Computed values

We ran TASK on r2SCAN geometries on substitutional Ge_(1−x)Be_x (Fd-3m, x = 3.12%, [Be] = 1.4×10²¹ cm⁻³) (neutral dopants in a periodic supercell, undoped r2SCAN lattice parameters, without SOC, CBM taken at L) (remark: not checked against measurements) and found that its change in VBM energy due to doping, with the host atom cores as reference is 0.264 eV, its spectral weight retained by the valence band edge is 96 %, its VBM weight on Be is 2.8 %, its ΔEC on doping (host-core aligned) is 0.206 eV, its conduction-band-edge spectral weight after doping is 95 % and its fraction of the conduction band edge state on beryllium is 1.2 %.
When Pb-doped GaN (P63mc, 2.78% of Ga sites substituted, 1.2×10²¹ cm⁻³) (non-SOC calculation, ordered array of neutral impurities, host at its undoped r2SCAN lattice constants) is calculated with r2SCAN (remark: not checked against measurements; its carriers are neither clearly free nor bound), the change in VBM energy due to doping, with the host atom cores as reference is 0.007 eV, the spectral weight retained by the valence band edge is 93 %, the VBM weight on Pb is 0.9 % and the energy of the minority-spin valence band edge relative to the majority-spin edge is 0.046 eV.
We ran TASK on r2SCAN geometries on GaP (F-43m) with Ge on 1.56% of the P sites (3.9×10²⁰ cm⁻³) (periodic array of neutral dopants, at the undoped r2SCAN lattice, no spin-orbit coupling) (remark: not checked against measurements) and found that its change in VBM energy due to doping, with the host atom cores as reference is 0.162 eV, its spectral weight retained by the valence band edge is 78 %, its VBM weight on Ge is 9.4 %, its ΔEC on doping (host-core aligned) is 0.023 eV, its conduction-band-edge spectral weight after doping is 99 % and its fraction of the conduction band edge state on germanium is 0.2 %.
We ran LAK on r2SCAN geometries on α-phase Ga2O3 (space group R-3c) with 6.25% of the Ga atoms replaced by Ce (2.6×10²¹ cm⁻³) (non-SOC calculation, ordered array of neutral impurities, host at its undoped r2SCAN lattice constants) (remark: not checked against measurements; dopant states pin the Fermi level, so the carrier count is an estimate) and found that its change in VBM energy due to doping, with the host atom cores as reference is -0.064 eV, its spectral weight retained by the valence band edge is 79 %, its VBM weight on Ce is 3.7 %, its energy of the minority-spin valence band edge relative to the majority-spin edge is -0.003 eV, its ΔEC on doping (host-core aligned) is 0.256 eV and its conduction-band-edge spectral weight after doping is 77 %.
When GaAlAs2 (P-4m2) with Se on 6.25% of the As sites (1.4×10²¹ cm⁻³) (ordered alloy, periodic array of neutral dopants, at the undoped r2SCAN lattice, no spin-orbit coupling) is calculated with LAK on r2SCAN geometries (remark: not checked against measurements), the change in VBM energy due to doping, with the host atom cores as reference is -0.127 eV, the spectral weight retained by the valence band edge is 97 %, the VBM weight on Se is 2.8 %, the ΔEC on doping (host-core aligned) is -0.118 eV, the conduction-band-edge spectral weight after doping is 98 % and the fraction of the conduction band edge state on selenium is 3.0 %.
We ran LAK on r2SCAN geometries on Br-substituted ZnO (P63mc, O-site dopant fraction 1.39%, dopant density 5.9×10²⁰ cm⁻³) (non-SOC calculation, ordered array of neutral impurities, host at its undoped r2SCAN lattice constants) (remark: not checked against measurements) and found that its change in VBM energy due to doping, with the host atom cores as reference is -0.004 eV, its spectral weight retained by the valence band edge is 96 %, its VBM weight on Br is 0.1 %, its ΔEC on doping (host-core aligned) is 0.014 eV, its conduction-band-edge spectral weight after doping is 99 % and its fraction of the conduction band edge state on bromine is 0.5 %.
When cadmium-doped 4H-SiC (P6_3mc) containing 3.0×10²¹ cm⁻³ of substitutional Cd_C (6.25% of that sublattice) (periodically repeated neutral dopants, h site coordinated by 4 Si, r2SCAN lattice constants of the pristine host, site symmetry 3m, no SOC) is calculated with HSE06 on r2SCAN geometries (remark: not checked against measurements; the structure may be peculiar to so small a cell; another form is close in energy, and other methods may prefer it), the change in VBM energy due to doping, with the host atom cores as reference is -0.274 eV, the spectral weight retained by the valence band edge is 72 % and the VBM weight on Cd is 0.3 %.
We ran HSE06 on r2SCAN geometries on heavily carbon-doped BAs (F-43m, 2.3×10²¹ dopant atoms/cm³ on 6.25% of the boron sites) (non-SOC calculation, ordered array of neutral impurities, host at its undoped r2SCAN lattice constants) (remark: not checked against measurements) and found that its change in VBM energy due to doping, with the host atom cores as reference is -0.129 eV, its spectral weight retained by the valence band edge is 98 %, its VBM weight on C is 2.9 %, its ΔEC on doping (host-core aligned) is -0.262 eV, its conduction-band-edge spectral weight after doping is 86 % and its fraction of the conduction band edge state on carbon is 9.5 %.
When Sn-substituted InN (P63mc, In-site dopant fraction 2.78%, dopant density 8.9×10²⁰ cm⁻³) (non-SOC calculation, ordered array of neutral impurities, host at its undoped r2SCAN lattice constants) is calculated with TASK on r2SCAN geometries (remark: not checked against measurements), the change in VBM energy due to doping, with the host atom cores as reference is -0.036 eV, the spectral weight retained by the valence band edge is 96 %, the VBM weight on Sn is 0.2 %, the ΔEC on doping (host-core aligned) is -0.109 eV, the conduction-band-edge spectral weight after doping is 99 % and the fraction of the conduction band edge state on tin is 1.8 %.
When GaN (P63mc) with Bi on 6.25% of the N sites (2.7×10²¹ cm⁻³) (periodic array of neutral dopants, at the undoped r2SCAN lattice, no spin-orbit coupling) is calculated with TASK on r2SCAN geometries (remark: not checked against measurements), the change in VBM energy due to doping, with the host atom cores as reference is -0.198 eV, the spectral weight retained by the valence band edge is 63 %, the VBM weight on Bi is 0.7 %, the ΔEC on doping (host-core aligned) is -0.191 eV, the conduction-band-edge spectral weight after doping is 76 % and the fraction of the conduction band edge state on bismuth is 0.7 %.
We ran LAK on r2SCAN geometries on GaP (F-43m) with Si on 1.56% of the Ga sites (3.9×10²⁰ cm⁻³) (periodic array of neutral dopants, at the undoped r2SCAN lattice, no spin-orbit coupling) (remark: not checked against measurements) and found that its change in VBM energy due to doping, with the host atom cores as reference is -0.025 eV, its spectral weight retained by the valence band edge is 99 %, its VBM weight on Si is 0.1 %, its ΔEC on doping (host-core aligned) is -0.074 eV, its conduction-band-edge spectral weight after doping is 90 % and its fraction of the conduction band edge state on silicon is 3.8 %.
We ran TASK on r2SCAN geometries on heavily selenium-doped AlAs (F-43m, 1.4×10²¹ dopant atoms/cm³ on 6.25% of the arsenic sites) (non-SOC calculation, ordered array of neutral impurities, host at its undoped r2SCAN lattice constants) (remark: not checked against measurements) and found that its change in VBM energy due to doping, with the host atom cores as reference is -0.116 eV, its spectral weight retained by the valence band edge is 96 %, its VBM weight on Se is 2.2 %, its ΔEC on doping (host-core aligned) is -0.133 eV, its conduction-band-edge spectral weight after doping is 99 % and its fraction of the conduction band edge state on selenium is 4.0 %.
We ran LAK on r2SCAN geometries on Se-doped AlN (P63mc, 6.25% of N sites substituted, 3.0×10²¹ cm⁻³) (non-SOC calculation, ordered array of neutral impurities, host at its undoped r2SCAN lattice constants) (remark: not checked against measurements; the structure may be peculiar to so small a cell) and found that its change in VBM energy due to doping, with the host atom cores as reference is 0.054 eV, its spectral weight retained by the valence band edge is 89 %, its VBM weight on Se is 11 % and its energy of the minority-spin valence band edge relative to the majority-spin edge is 0.023 eV.
When 2H-MoTe2 (space group P63/mmc) with C replacing 2.08% of the Te atoms (5.4×10²⁰ cm⁻³) (bulk layered structure, periodically repeated neutral impurities, r2SCAN+rVV10 lattice of the pure host, spin-orbit coupling not included) is calculated with LAK on r2SCAN+rVV10 geometries (remark: not checked against measurements), the change in VBM energy due to doping, with the host atom cores as reference is -0.085 eV, the spectral weight retained by the valence band edge is 85 %, the VBM weight on C is 1.4 %, the ΔEC on doping (host-core aligned) is 0.006 eV, the conduction-band-edge spectral weight after doping is 92 % and the fraction of the conduction band edge state on carbon is 1.9 %.
When heavily doped CdTe (F-43m) with 3.12% substitution of Te by P ([P] = 4.5×10²⁰ cm⁻³) (regular array of uncharged dopant atoms, r2SCAN+rVV10-optimized cell of the undoped host, spin-orbit effects omitted) is calculated with r2SCAN (remark: not checked against measurements), the change in VBM energy due to doping, with the host atom cores as reference is 0.049 eV, the spectral weight retained by the valence band edge is 97 %, the VBM weight on P is 3.8 %, the ΔEC on doping (host-core aligned) is 0.020 eV, the conduction-band-edge spectral weight after doping is 100 % and the fraction of the conduction band edge state on phosphorus is 1.7 %.
When ZnTe (F-43m) with I on 1.56% of the Te sites (2.8×10²⁰ cm⁻³) (periodic array of neutral dopants, at the undoped r2SCAN+rVV10 lattice, no spin-orbit coupling) is calculated with LAK on r2SCAN geometries (remark: not checked against measurements), the change in VBM energy due to doping, with the host atom cores as reference is -0.025 eV, the spectral weight retained by the valence band edge is 98 %, the VBM weight on I is 0.3 %, the ΔEC on doping (host-core aligned) is -0.045 eV, the conduction-band-edge spectral weight after doping is 96 % and the fraction of the conduction band edge state on iodine is 1.3 %.